formula	space group	system	method	result
Ag2Se	P-3m1	-	DFT (PBEsol)	lowest optical phonon at the zone centre (negative if imaginary) 67.20 cm⁻¹
Be1 Hg4 Se5	No. 82	-	vdW-DF2	formation energy -0.15 eV per atom
ordered Cs₀.₅Rb₀.₅VN₂	No. 216	-	HSE06 hybrid DFT	computed band gap 1.27 eV
In1 N6 Sc4 Y1	No. 156	-	r2SCAN meta-GGA	electron effective mass 0.39 electron masses
MgZnSe2	P3m1	at 3 GPa	r2SCAN meta-GGA	lattice constant a 4.033 Å; lattice constant c 6.623 Å; density 4.407 g/cm³; mean distance to the nearest neighbour 2.447 Å; shortest distance from Se to its first shell of neighbours 2.421 Å; longest distance from Se to its first shell of neighbours 2.537 Å
Ga2Al2PAs3	Fmm2	-1.5% biaxial strain in the (001) plane	PET-OMat-S (machine-learned potential)	volume 22.5 Å³ per atom
Th2NAsO	P3m1	+1.5% biaxial strain in the (0001) plane, other dimensions held	r2SCAN meta-GGA	energy relative to the unstrained cell 8.287 meV/atom; mean in-plane stress, positive in tension 4.247 GPa
Hf3 Ru1	No. 71	-	HSE06 hybrid DFT	lowest optical phonon at the zone centre (negative if imaginary) 80.18 cm⁻¹